Computed values

Crystal; Method; Remark; Result
LaBi(100)/BaMg2Sb2(10-11) interface; r2SCAN+rVV10; this method failed a lab check: work of separation; work of separation 0.825 J/m²
NaInSe2(11-20)/RbErS2(10-14) interface, fit 3; r2SCAN+rVV10; -; "work of separation 0.495 J/m²; shortest distance across 2.66 Å; interface dipole 0.555 eV"
RbLuSe2(0001)/BaSnO3(100) interface; r2SCAN+rVV10; -; "work of separation 0.718 J/m²; shortest distance across 2.90 Å; interface dipole -2.98 eV"
C2/c Y2MoO6(010) on P21/c La2Si2O7(011); r2SCAN+rVV10; -; "work of separation 1.01 J/m²; shortest distance across 2.20 Å; interface dipole 2.95 eV"
Fm-3m Ca(100) on Fm-3m Ni(100); r2SCAN+rVV10; -; "work of separation 2.51 J/m²; shortest distance across 2.59 Å; contact potential -2.22 eV"
Cu(100)/BaWO4(001) interface; r2SCAN+rVV10; this method failed a lab check: work of separation; work of separation 0.709 J/m²
Fm-3m CaO(100) on Pnma Cd2GeAs4(001); r2SCAN+rVV10; -; "work of separation 0.329 J/m²; shortest distance across 3.08 Å; interface dipole -0.382 eV"
P41212 TeO2(101) on Fm-3m GeTe(100); r2SCAN+rVV10; -; "work of separation 0.416 J/m²; shortest distance across 1.93 Å; interface dipole -0.519 eV"
Cu2O(111)/Si(111) interface; r2SCAN+rVV10; -; "work of separation 2.60 J/m²; shortest distance across 1.67 Å; interface dipole -0.0885 eV"
Y2C(10-14)/CaS(100) interface; r2SCAN+rVV10; this method failed a lab check: work of separation; work of separation 0.602 J/m²
CdCl2(0001)/Sr2NI(0001) interface; r2SCAN+rVV10; -; "work of separation 0.129 J/m²; shortest distance across 3.83 Å; interface dipole 0.105 eV"
MgBr2(0001)/BaMg2Sb2(0001) interface; r2SCAN+rVV10; -; "work of separation 0.200 J/m²; shortest distance across 3.25 Å; interface dipole -0.492 eV"
BaZrO3(100)/Ba2ZnO3(001) interface, fit 2; r2SCAN+rVV10; -; "work of separation 1.46 J/m²; shortest distance across 2.02 Å; interface dipole 0.745 eV"
Ta2C(01-11)/NbO(100) interface; r2SCAN+rVV10; -; "work of separation 4.32 J/m²; shortest distance across 2.25 Å; contact potential 1.09 eV"
NbSe2(0001)/ZrCl2(0001) interface; r2SCAN+rVV10; this method failed a lab check: work of separation; work of separation 0.374 J/m²
ZrTe(10-11)/AlN(10-10) interface; r2SCAN+rVV10; this method failed a lab check: work of separation; work of separation 2.45 J/m²
ZnF2(100)/GaAs(110) interface; r2SCAN+rVV10; -; "work of separation 0.889 J/m²; shortest distance across 1.91 Å; interface dipole 0.173 eV"
VN(100)/NiB(010) interface; r2SCAN+rVV10; -; "work of separation 2.57 J/m²; shortest distance across 1.93 Å; contact potential -1.40 eV"
Sb2Te3(0001)/CaGeN2(110) interface; r2SCAN+rVV10; -; "work of separation 0.395 J/m²; shortest distance across 3.16 Å; interface dipole 0.330 eV"
P21/c Ba3As14(011) on I41/a SrAu2O4(112); r2SCAN+rVV10; -; "work of separation 1.58 J/m²; shortest distance across 1.68 Å; interface dipole -1.34 eV"
CaF2(110)/CaWO4(001) interface, fit 3; r2SCAN+rVV10; -; "work of separation 0.831 J/m²; shortest distance across 2.25 Å; interface dipole -1.17 eV"
MgCl2(0001)/Ag2GeS3(100) interface; r2SCAN+rVV10; -; "work of separation 0.193 J/m²; shortest distance across 3.44 Å; interface dipole -0.114 eV"
ZnV2O6(001)/rhombohedral Al2O3(01-12) interface; r2SCAN+rVV10; -; "work of separation 1.43 J/m²; shortest distance across 1.82 Å; interface dipole -0.714 eV"
Fm-3m Ir(111) on I4/mcm W5Si3(110), fit 2; r2SCAN+rVV10; -; "work of separation 5.97 J/m²; shortest distance across 2.45 Å; contact potential 0.866 eV"
V3Sn(100)/Zn3Mo2O9(10-2) interface; r2SCAN+rVV10; this method failed a lab check: work of separation; work of separation 2.03 J/m²
Fm-3m LaS(100) on I-42d MgSiAs2(001); r2SCAN+rVV10; this method failed a lab check: work of separation; work of separation 1.31 J/m²
hexagonal GaN(11-20)/rhombohedral Ga2O3(01-12) interface; r2SCAN+rVV10; -; "work of separation 3.05 J/m²; shortest distance across 1.91 Å; interface dipole -0.0561 eV"
SrF2(110)/Sr2SnS4(010) interface; r2SCAN+rVV10; -; "work of separation 0.734 J/m²; shortest distance across 2.38 Å; interface dipole -0.547 eV"
NaCl(110)/ScAl3N4(010) [wurtzite (11-20)] interface; r2SCAN+rVV10; -; "work of separation 0.753 J/m²; shortest distance across 2.28 Å; interface dipole -0.699 eV"
I4/mmm In(001) on P42/nmc HfO2(001); r2SCAN+rVV10; this method failed a lab check: work of separation; work of separation 0.391 J/m²
BaSnO3(110)/UO3(110) interface, fit 2; r2SCAN+rVV10; -; "work of separation 2.49 J/m²; shortest distance across 2.05 Å; interface dipole -0.257 eV"
AlN(11-20)/TeO3(01-12) interface, fit 2; r2SCAN+rVV10; -; "work of separation 2.48 J/m²; shortest distance across 1.87 Å; interface dipole -2.95 eV"